Relaxed structures from a DFT study of the ligand transfer F* + Hhfac → hfac* + HF, which hands hfac to a top Zn atom (originally bonded to 5 F) on ZnF2(110)

They can include metastable forms and reference structures, such as a clean host or a free molecule. Learned potentials proposed many of the starting structures, and made any amorphous part.

A slab (C5F102H2O2Zn48), relaxed in r2SCAN+rVV10 with the first 40 atoms held:
159
Lattice="13.2354 0 0 6.6177 12.4841 0 0 0 27.5" pbc="T T F"
F 0.038 0 6
F 6.654 0 6
F 6.655 3.121 6
F 13.273 3.121 6
F 6.655 6.242 6
F 13.272 6.242 6
F 6.656 9.364 6
F 13.272 9.363 6
F 4.474 1.561 6.997
F 11.092 1.561 6.997
F 4.474 4.682 6.997
F 11.091 4.682 6.997
F 4.474 7.803 6.997
F 11.091 7.803 6.997
F 11.091 10.924 6.997
F 17.709 10.924 6.997
Zn 6.56 1.561 7.133
Zn 13.178 1.561 7.133
Zn 6.56 4.682 7.133
Zn 13.178 4.682 7.133
Zn 6.56 7.803 7.133
Zn 13.178 7.803 7.133
Zn 6.56 10.924 7.133
Zn 13.178 10.924 7.133
F 2.024 1.561 7.246
F 8.642 1.561 7.245
F 8.642 4.682 7.246
F 15.259 4.682 7.246
F 8.642 7.803 7.246
F 15.259 7.803 7.245
F 8.642 10.924 7.246
F 15.259 10.924 7.246
Zn 3.267 0 7.311
Zn 9.885 0 7.311
Zn 3.267 3.121 7.311
Zn 9.884 3.121 7.311
Zn 9.884 6.242 7.311
Zn 16.502 6.242 7.311
Zn 9.884 9.363 7.311
Zn 16.502 9.363 7.311
F 6.465 3.128 8.547
F 13.079 6.264 8.543
F 13.069 12.464 8.539
F 13.082 3.121 8.551
F 6.463 6.248 8.555
F 6.463 9.357 8.552
F 13.085 9.365 8.559
F 19.689 12.477 8.55
F 3.405 3.14 9.261
F 10.002 3.146 9.264
F 3.368 6.251 9.285
F 10.016 6.276 9.289
F 10.035 9.341 9.293
F 16.589 9.344 9.271
F 10.044 12.441 9.264
F 16.603 12.481 9.264
F 1.314 1.54 10.411
F 7.937 1.567 10.376
F 14.564 4.662 10.396
F 7.937 10.927 10.445
Zn 6.603 0.03 10.502
Zn 3.3 1.555 10.516
Zn 6.618 3.129 10.542
F 7.929 4.7 10.471
Zn 13.227 6.207 10.501
Zn 6.608 6.252 10.544
F 7.934 7.808 10.504
F 14.53 7.822 10.537
Zn 6.611 9.374 10.538
Zn 13.221 9.363 10.543
F 14.523 10.913 10.51
Zn 16.53 10.926 10.542
F 5.291 1.576 10.611
Zn 9.921 1.569 10.55
F 11.903 1.557 10.646
Zn 13.24 3.104 10.561
Zn 3.305 4.694 10.612
Zn 9.924 4.7 10.597
F 11.918 4.656 10.628
Zn 16.538 7.786 10.606
Zn 9.925 10.899 10.606
F 18.509 10.928 10.626
Zn 19.84 12.479 10.551
F 5.29 4.688 10.664
F 5.285 7.807 10.657
Zn 9.929 7.803 10.677
F 11.952 7.815 10.742
F 11.946 10.912 10.753
F 3.271 0.025 11.833
F 3.185 3.089 11.832
F 9.816 3.095 11.842
F 16.414 9.39 11.842
F 9.92 6.215 11.913
F 16.424 6.251 11.931
F 9.877 9.388 11.922
F 16.428 12.478 11.86
F 0.08 0.009 12.546
F 6.789 0.15 12.49
F 6.759 3.068 12.536
F 13.444 6.083 12.473
F 6.661 9.436 12.526
F 13.402 3.079 12.561
F 6.68 6.243 12.56
F 13.404 9.39 12.763
F 4.618 4.612 13.693
Zn 13.302 7.624 13.699
F 11.338 7.846 13.691
F 4.596 7.874 13.749
Zn 13.273 11.109 13.731
Zn 9.951 0.015 13.815
Zn 3.338 3.101 13.787
Zn 9.941 3.135 13.81
F 11.25 4.608 13.806
F 8.674 7.754 13.804
Zn 16.57 9.38 13.785
Zn 9.976 12.474 13.8
F 4.603 1.546 13.922
F 11.186 1.568 13.88
Zn 6.665 4.668 13.872
F 8.688 4.655 13.935
Zn 3.36 6.236 13.944
Zn 10.045 6.253 13.949
Zn 6.67 7.845 13.865
F 11.286 10.945 13.863
F 8.728 10.981 13.912
Zn 13.277 1.537 13.985
Zn 13.29 4.602 14.031
Zn 9.942 9.333 13.964
Zn 6.674 10.934 13.985
F 17.774 10.936 13.957
F 2.136 1.543 14.098
Zn 6.665 1.627 14.055
F 15.375 4.647 14.131
F 15.304 7.87 14.113
F 15.287 10.913 14.103
F 8.735 1.556 14.159
F 13.245 6.273 15.039
F 6.551 3.204 15.138
F 6.413 6.26 15.144
F 6.672 9.339 15.101
F 13.232 12.454 15.084
F 19.769 12.471 15.124
F 13.219 3.065 15.164
H 5.146 6.244 15.647
F 4.151 6.235 15.821
O 10.083 6.293 15.882
O 10.032 9.212 15.896
F 8.942 4.136 16.786
C 9.236 6.5 16.782
C 9.19 8.962 16.798
F 8.608 11.266 16.754
C 8.75 7.721 17.251
C 8.749 5.235 17.527
C 8.693 10.204 17.565
F 7.449 5.301 17.841
H 8.023 7.703 18.049
F 7.501 10.023 18.141
F 9.579 10.504 18.534
F 9.44 5.084 18.669

A slab (C5F102H2O2Zn48), relaxed in r2SCAN+rVV10 with the first 40 atoms held:
159
Lattice="13.2354 0 0 6.6177 12.4841 0 0 0 27.5" pbc="T T F"
F 0.038 0 6
F 6.654 0 6
F 6.655 3.121 6
F 13.273 3.121 6
F 6.655 6.242 6
F 13.272 6.242 6
F 6.656 9.364 6
F 13.272 9.363 6
F 4.474 1.561 6.997
F 11.092 1.561 6.997
F 4.474 4.682 6.997
F 11.091 4.682 6.997
F 4.474 7.803 6.997
F 11.091 7.803 6.997
F 11.091 10.924 6.997
F 17.709 10.924 6.997
Zn 6.56 1.561 7.133
Zn 13.178 1.561 7.133
Zn 6.56 4.682 7.133
Zn 13.178 4.682 7.133
Zn 6.56 7.803 7.133
Zn 13.178 7.803 7.133
Zn 6.56 10.924 7.133
Zn 13.178 10.924 7.133
F 2.024 1.561 7.246
F 8.642 1.561 7.245
F 8.642 4.682 7.246
F 15.259 4.682 7.246
F 8.642 7.803 7.246
F 15.259 7.803 7.245
F 8.642 10.924 7.246
F 15.259 10.924 7.246
Zn 3.267 0 7.311
Zn 9.885 0 7.311
Zn 3.267 3.121 7.311
Zn 9.884 3.121 7.311
Zn 9.884 6.242 7.311
Zn 16.502 6.242 7.311
Zn 9.884 9.363 7.311
Zn 16.502 9.363 7.311
F 13.095 3.125 8.545
F 13.094 6.263 8.542
F 13.093 12.463 8.535
F 6.477 3.127 8.552
F 6.48 6.248 8.561
F 6.478 9.361 8.558
F 13.097 9.358 8.562
F 19.716 12.478 8.551
F 3.347 3.144 9.263
F 9.971 3.148 9.264
F 16.536 6.249 9.289
F 9.99 6.279 9.292
F 10.008 9.339 9.294
F 16.534 9.344 9.273
F 9.999 12.441 9.264
F 16.557 12.479 9.265
F 7.921 1.589 10.434
Zn 6.598 0.039 10.495
F 1.303 1.543 10.459
Zn 3.291 1.557 10.518
Zn 9.904 1.569 10.549
Zn 13.203 3.091 10.541
F 7.91 4.7 10.518
F 14.534 4.661 10.481
Zn 13.195 6.206 10.495
F 7.915 7.809 10.55
Zn 13.194 9.373 10.543
F 7.919 10.907 10.513
Zn 16.52 10.926 10.547
F 11.883 1.535 10.582
F 5.279 1.575 10.56
Zn 6.584 3.143 10.564
Zn 3.279 4.696 10.618
F 5.258 4.693 10.606
Zn 9.899 4.702 10.6
F 11.895 4.654 10.586
Zn 6.58 6.253 10.567
F 5.255 7.805 10.591
F 14.504 7.813 10.614
Zn 16.512 7.786 10.605
Zn 6.579 9.361 10.561
Zn 9.91 10.9 10.608
F 14.515 10.914 10.551
F 18.497 10.93 10.584
Zn 19.833 12.471 10.555
Zn 9.905 7.802 10.685
F 11.932 7.81 10.723
F 11.928 10.933 10.694
F 3.282 0.031 11.835
F 3.279 3.09 11.84
F 9.874 3.093 11.846
F 9.938 6.212 11.924
F 16.482 6.258 11.947
F 9.935 9.39 11.924
F 16.498 9.387 11.851
F 16.444 12.48 11.864
F 6.718 0.174 12.484
F 13.247 3.021 12.537
F 13.28 6.067 12.495
F 6.602 3.125 12.568
F 6.52 6.243 12.566
F 6.5 9.382 12.561
F 6.615 12.481 12.552
F 13.272 9.44 12.709
Zn 13.232 7.655 13.635
F 8.646 7.806 13.709
Zn 13.226 11.131 13.723
Zn 9.902 0.014 13.822
Zn 3.318 3.095 13.8
Zn 9.926 3.132 13.815
F 15.256 4.595 13.829
F 11.318 7.811 13.791
Zn 16.559 9.383 13.797
F 8.679 10.976 13.849
Zn 9.924 12.473 13.805
F 8.66 4.621 13.861
F 11.211 4.645 13.916
Zn 13.222 4.561 13.934
F 15.178 7.946 13.885
F 11.244 10.962 13.895
F 4.553 1.537 13.985
Zn 13.234 1.522 14.009
Zn 6.62 1.639 14.045
F 11.146 1.564 13.971
F 4.514 4.66 14.037
Zn 6.612 4.706 13.995
Zn 16.509 6.229 13.963
Zn 9.906 6.253 13.967
Zn 6.623 7.811 13.968
Zn 9.915 9.342 13.966
Zn 6.631 10.923 13.979
F 17.73 10.948 14.018
F 2.082 1.548 14.053
F 8.689 1.56 14.091
F 4.482 7.819 14.07
F 15.24 10.905 14.058
F 6.685 6.267 15.138
F 13.446 6.276 15.087
F 6.677 9.367 15.127
F 13.234 12.462 15.083
F 19.767 12.458 15.136
F 13.23 3.09 15.155
F 6.55 3.17 15.174
H 14.729 6.264 15.652
F 15.707 6.264 15.852
O 9.953 6.387 15.892
O 9.992 9.287 15.895
F 8.628 11.386 16.723
F 8.656 4.282 16.758
C 9.114 6.614 16.798
C 9.149 9.071 16.805
C 8.673 7.849 17.271
C 8.619 5.361 17.55
C 8.699 10.338 17.556
F 7.378 5.492 18.022
H 7.945 7.858 18.067
F 7.515 10.203 18.157
F 9.611 10.636 18.501
F 9.435 5.125 18.594
